First-principles data

Calculations on tetragonal PtNi8Si4B2 (I-42m, No. 121) with DFT-r2SCAN yield a ΔHf of -0.50 eV/atom.
Calculations on Pd5Sb2Te2 (C2/m) with DFT-r2SCAN yield a CIELAB lightness of 83, a CIE 1976 a* coordinate of 1, a b* (CIELAB color) of 5 and a C*ab of 5.